We ran HSE06 on Ti on La's site in hexagonal La2O3 (P-3m1) (charge +2, spin 1/2, about Cs symmetry, nucleus: La with 7 O at 2.34 to 2.80 Å, 2.8 Å from the atom with the most spin, mean of 2 alike) (remark: the isotropic part lacks core polarization) and found that its isotropic part of the ¹³⁹La hyperfine tensor is -11.0 MHz and its ¹³⁹La dipolar hyperfine term A_dip (A∥ = A_iso + 2A_dip) is -1.00 MHz.
When Ti diffusion along the coincidence interface of Mo(110) with Ta-terminated WC-type TaN(0001) (matched at 15:14 surface cells, rotated by 0.4°, TaN strained by 1.4% and -0.7%) is calculated with PBEsol (remark: the same calculation in r2SCAN missed its lab check; an idealized interface), the E_a along [-111], with any defect formation energy included is 4.74 eV, the E_a along [1-12], with any defect formation energy included is 4.39 eV, the activation energy difference relative to bulk diffusion, along the easiest direction is 0.01 eV and the E_a,gb(min) − E_a,bulk + ΔE_seg is 0.12 eV.
When the close-packed A-type step (square microfacet) on the Ti-terminated (111) surface of titanium mononitride (Fm-3m) (single-layer unreconstructed step on the (112) vicinal, terrace width 6.9 Å, second most stable termination in PBEsol at mid-range chemical potentials, lowest-CN site Ti (CN = 3), ΔN_N = +0.33 per period relative to the stoichiometric crystal and terraces) is calculated with r2SCAN+rVV10 on rescaled PBEsol geometries (remark: run without spin, though a magnetic state lies lower; such dipoles came out smaller than the few measured ones), the dipole moment per step-edge period μ_step (positive for a work function decrease) is 0.487 D.
We ran LAK on r2SCAN geometries on an O atom (bonded to 1 In and 3 Zn; 3.43 Å from the defect) at an O vacancy (charge 0; the missing O was bonded to 1 In and 2 Zn; nearest metals In at 1.2 Å, Zn at 1.8 Å, Zn at 1.8 Å, In at 3.4 Å and Zn at 3.5 Å) in amorphous In-Zn oxide (In:Zn = 1:1) (remark: such values missed their lab check; a learned potential made the glass) and found that its nuclear quadrupole coupling constant C_Q of ¹⁷O is -1.98 MHz.
When Co(EtCp)2 adsorbed on Si-terminated CoSi2(111) precovered with 2.7 N(CH3)2 per nm² (1.49 nm² cell) is calculated with r2SCAN+rVV10//rev-vdW-DF2 (remark: the same calculation in rev-vdW-DF2 missed its lab check on clean surfaces), the adsorption energy E_ads (negative = bound) is -1.47 eV.
When the clean Rh(100) surface after uptake of 10.5 S atoms/nm² (lateral cell area of 1.15 nm²) is calculated with r2SCAN+rVV10 (remark: a rebuilt layer, which a real surface needn't reach; its electronic state is in doubt; r2SCAN+rVV10's magnetism here may be an artefact), the mean net atomic charge (Bader) of added S with 4 Rh neighbors is -0.31 e and the r(S-Rh), average bond length for added S atoms bonded to 4 Rh is 2.332 Å.
We ran r2SCAN on PBEsol geometries on random substitution of iridium by fluorine in iridium (Fm-3m) (defect-to-lattice-site ratio 2.9:100) (remark: many defects may have changed form on relaxing; not fully relaxed) and found that its DOS at E_F is 0.86 states/(eV atom).
We ran ωB97M-V//ωB97X-D3(BJ) on the gas-phase reaction between Al(CH3)2Cl and SiCl2 yielding the insertion product Al(SiCl2CH3)(CH3)Cl and found that its molar Gibbs energy change on reaction at 400 °C and a pressure of 1 bar is -24.1 kJ mol⁻¹.
We ran RPBE ΔSCF on r2SCAN+rVV10 geometries on a P atom (bonded to N and 2 Ta of the surface) of reacted PCl3 (split into P (on N and Ta) and 3 × Cl (on Ta)) on clean cubic TaN(100) in a distorted geometry (adsorption density 0.65 nm⁻²) (remark: not checked against measurements; the thin slab distorts; the surface is metastable, as it has a lower form; the slab is probably too thin, so it may be 0.4 eV off; other products may be lower) and found that its work-function-corrected P 2p3/2 binding energy shift vs. P with 3 bonded Cl neighbours in PCl3 vapour (Φ of the adsorbate-free surface added) is -7.42 eV.
We ran r2SCAN+rVV10 on a free-standing (001) slab of tetragonal (P42/nmc) Hf0.5Zr0.5O2 with 8 cation layers (indexed with a = 3.6 Å, b = 3.6 Å, c = 5.2 Å, alternating Hf/Zr layers, coverage of 2 H2O per 26 Å² surface cell on each side) (remark: not checked against measurements; it may have no barrier to the lower form; only metastable) and found that its in-plane surface stress τ in the direction of the 5.06 Å cell vector (positive in tension) is -1.63 N/m, its in-plane surface stress normal to the 5.06 Å lattice vector (positive = tensile) is -1.50 N/m and its magnitude of the shear component of the surface stress along the 5.06 Å axis is 0.56 N/m.
When the Hf-B pair (Hf_Si–B_Si) in β-silicon nitride (charge 0, spin 1/2, about Cs symmetry, nucleus: N with 3 Si at 1.75 to 1.76 Å, 2.82 Å from the atom with the most spin, mean of 2 alike) is calculated with PBEsol on HSE06 geometries, the isotropic ¹⁴N hfcc is 4.26 MHz, the axial part b of the ¹⁴N hyperfine interaction (A∥ = a_iso + 2b) is 4.38 MHz, the ¹⁴N NQCC is -1.28 MHz and the Voronoi spin population of the atom is 0.083 electrons.
We ran ωB97M-V//ωB97X-D3(BJ) on the gas-phase dissociation Y(NH2)(OiPr)2⁻ → Y(OiPr)2⁻ + NH2 (remark: not checked against measurements) and found that its dissociation energy (T = 0 K) is 3.58 eV.
We ran HSE06 on r2SCAN geometries on an In atom (bonded to 5 O; to 6 O without the defect; 2.53 Å from the defect) at an O vacancy (charge +2; the missing O was bonded to 3 In and 1 Ga; nearest metals In at 2.4 Å, In at 2.5 Å, Ga at 2.7 Å, In at 2.7 Å and Ga at 3.2 Å) in indium gallium oxide (amorphous, 1 In per 1 Ga) (remark: such values missed their lab check, which had only other elements; a learned potential made the glass; the structure isn't a minimum in HSE06) and found that its indium-115 quadrupolar coupling C_Q is 292 MHz.
When interstitial B (B_i) in alpha-quartz silicon dioxide (P3221) (total spin moment of 1 μB in the 0 charge state and 0 μB in the -1 charge state, with a metastable structure in the 0 charge state) is calculated with HISS (remark: one charge is never the lowest (negative U); other motions may carry the capture; one vibration describes it poorly; such barriers missed their lab check, and real ones can be far lower), the Marcus electron-capture barrier, q = 0 is 0.56 eV.
When interfacial Bi in the Cu(111)/TaN(111) coincidence cell (rocksalt TaN terminated by Ta) (one solute atom per 0.72 nm², with TaN strained -2.3% and -2.3% to fit a 13:9 surface-cell match at 13.9° rotation) is calculated with r²SCAN (remark: not checked against measurements; an idealized interface, with no sites tried inside the TaN; the partner has distorted; the conductor would break within itself first), the free-surface segregation energy of a solute from a substitutional site in bulk Cu to the Cu fracture surface (negative if bound) is -2.79 eV.
We ran r2SCAN with half a core hole on an O atom (neighbours Ga at 1.89 Å (which has 3 O), In at 2.14 Å (5 O), In at 2.29 Å (5 O), In at 2.29 Å (6 O); 2.27 Å from the defect) at an O vacancy (charge 0; the missing O was bonded to 2 In and 1 Ga; nearest metals Ga at 1.5 Å, In at 1.6 Å, In at 2.3 Å, In at 3.2 Å and In at 3.5 Å) in amorphous 10:1:1 indium-gallium-zinc oxide (broadened by 1 eV, energy scale aligned to the experimental peak of ZnO) (remark: such values missed their lab check; a learned potential made the glass) and found that its rising-edge energy at 0.25 Mb in the O K-edge absorption spectrum is 531.22 eV, its normalized first moment of the O K-edge XAS spectrum over 528–548 eV is 538.48 eV, its location of the 1st of 4 maxima in the O K-edge absorption cross-section is 534.4 eV, its O K-edge absorption peak energy (2nd of 4 peaks) is 537.7 eV, its oxygen K-edge NEXAFS peak position (3rd peak out of 4) is 541.0 eV and its O K-edge XAS peak position (4th of 4 peaks) is 544.2 eV.